Simulation summary

Task: estimate the r²SCAN result for monoclinic Au2CuAl (space group C2/m, #12).
Answer: interband ε2 (0.5 eV) 46, interband ε2 (0.75 eV) 25, interband ε2 (1 eV) 14, interband ε2 (1.25 eV) 9.7, interband ε2 (1.5 eV) 9.4 and interband ε2 (2 eV) 10

Q: What does r²SCAN give for LaMg2Ag3 (space group P4/mmm)?
A: The interband ε2 (3 eV) is 6.5 and the interband ε2 (5 eV) is 3.7.

Q: What does r²SCAN give for Y2Sn3 (space group P4/m)?
A: The interband ε2 (3 eV) is 13 and the interband ε2 (5 eV) is 7.4.

Q: What does r²SCAN give for orthorhombic Sr2NiGe3 (space group Fmmm, #69)?
A: The interband ε2 (3 eV) is 11 and the interband ε2 (5 eV) is 6.7.

Task: estimate the r²SCAN result for Rh2ZnAl (space group Pmma).
Answer: interband ε2 (0.5 eV) 34, interband ε2 (0.75 eV) 21, interband ε2 (1 eV) 16, interband ε2 (1.25 eV) 16, interband ε2 (1.5 eV) 16 and interband ε2 (2 eV) 16

Task: estimate the r²SCAN result for tetragonal VGeAs (space group P4/nmm, #129).
Answer: interband ε2 (0.5 eV) 24, interband ε2 (0.75 eV) 18, interband ε2 (1 eV) 15, interband ε2 (1.25 eV) 16, interband ε2 (1.5 eV) 17 and interband ε2 (2 eV) 24

Q: What does r²SCAN give for orthorhombic Pd5Sn (space group Cmme, #67)?
A: The interband ε2 (3 eV) is 9.9 and the interband ε2 (5 eV) is 5.8.

Q: What does r²SCAN give for tetragonal LaPdBeN (space group P4/nmm, #129)?
A: The interband ε2 (0.5 eV) is 9.8, the interband ε2 (0.75 eV) is 5.9, the interband ε2 (1 eV) is 3.9, the interband ε2 (1.25 eV) is 5.3, the interband ε2 (1.5 eV) is 7.2 and the interband ε2 (2 eV) is 5.7.

Task: estimate the r²SCAN result for orthorhombic La3IrAu (space group Cmcm, #63).
Answer: interband ε2 (3 eV) 7.7 and interband ε2 (5 eV) 8.3

Task: estimate the r²SCAN result for tetragonal Zr2Co2Pd (space group P4/mbm, #127).
Answer: interband ε2 (0.5 eV) 71, interband ε2 (0.75 eV) 40, interband ε2 (1 eV) 43, interband ε2 (1.25 eV) 37, interband ε2 (1.5 eV) 30 and interband ε2 (2 eV) 29

Q: What does r²SCAN give for tetragonal CoPdIn2 (space group P4/mmm, #123)?
A: The interband ε2 (3 eV) is 14 and the interband ε2 (5 eV) is 9.3.

Q: What does r²SCAN+rVV10 give for CaC12 (space group P6/mmm)?
A: The interband ε2 (3 eV) is 2.1 and the interband ε2 (5 eV) is 2.9.